Computed values

derived from displacements and Berry phases for the dielectric response (r²SCAN+U+rVV10) gives Mn3WO6 (R-3) a frequency of the softest polar mode of 75 cm^-1.
derived from displacements and Berry phases for the dielectric response (r²SCAN) gives monoclinic CaLaCrTiO6 (Cm, monoclinic) a frequency of the softest polar mode of 84 cm^-1.
derived from displacements and Berry phases for the dielectric response (r²SCAN) gives monoclinic CuMg2V2O8 (P21/c, monoclinic) a frequency of the softest polar mode of 129 cm^-1.
derived from displacements and Berry phases for the dielectric response (r²SCAN+U) predicts that monoclinic Ba2Mn(OH)6 (P21/c, monoclinic) has a frequency of the softest polar mode of 73 cm^-1.
derived from displacements and Berry phases for the dielectric response (r²SCAN+U) predicts that Mn2VO5 (C2/c) has a frequency of the softest polar mode of 97 cm^-1.
derived from displacements and Berry phases for the dielectric response (r²SCAN+U) gives Fe11O12 (P-1) a frequency of the softest polar mode of 116 cm^-1.
derived from displacements and Berry phases for the dielectric response (r²SCAN+U) predicts that calcite-type vanadium borate has a frequency of the softest polar mode of 249 cm^-1.
derived from displacements and Berry phases for the dielectric response (r²SCAN+U) gives monoclinic Ca5CuO6 (C2/m, monoclinic) a frequency of the softest polar mode of 74 cm^-1.